First-principles data

- corundum-type In2O3 [R-3c], Cu substituting for In, 25% Cu: PBEsol+DMFT largest lasting moment of a d shell in the paramagnet 1.602 μB, largest instantaneous moment of a d shell 1.687 μB